Simulation summary

Formula, Symmetry, Functional, Remark, Highest Γ-point phonon frequency [cm^-1]
rhombohedral indium gallium nitride (In3Ga2N5), R3m, GGA-PBE, without LO-TO splitting, 658